DFT results

| formula | symmetry | case | theory | remark | m_e* [m_0] |
|---|---|---|---|---|---|
| La₂YLuO₆ | P3m1 | uniaxial strain ∥ [112̄0]: +1.5%, transverse dimensions constant | PBE | doubtful | 1.69 |
| ordered Si₀.₅Ge₀.₅O₂ | Pmn2₁ | - | MS2 | - | 0.34 |
| Li₂CaSrH₆ | P4/mmm | - | PBEsol | doubtful | 0.42 |
| AlInGa₂O₆ | R3 | - | LDA | - | 0.26 |